{"compound": "BaNiSnGe₂", "space_group": "I4mm, No. 107", "system": "cobalt atom occupying a nickel lattice site, 1 in 5", "method": "GGA-PBEsol", "mean density of states in a window of roughly ±0.4 eV centred on EF [states/eV per atom]": 0.413}